Crystal; Space group; Functional; non-SOC r2SCAN band gap [eV]
monoclinic Na2SrCeCl8; P2/m, monoclinic; r²SCAN; 0.76
C7H11NO3S; Cc; r²SCAN; 5.68